We ran r²SCAN+rVV10 on a surface Ru atom (bonded to 9 Ru, and to C and Ru of the adsorbate; 0.1 Å above the adsorbate-free surface's top heavy atom; one of 2 alike) beside intact adsorbed (2,4-dimethylpentadienyl)(ethylcyclopentadienyl)ruthenium on bare Ru(0001) slab (coverage 0.99 per nm²) (remark: partly dissociated, with a bond stretched by over 18%) and found that its smallest bonded Ru–Ru distance is 2.61 Å, its length of the longest ruthenium–ruthenium bond is 2.85 Å, its interatomic distance of the Ru-C bond (substrate to adsorbate) is 2.14 Å and its d(Ru_surf–Ru_ads) is 2.67 Å.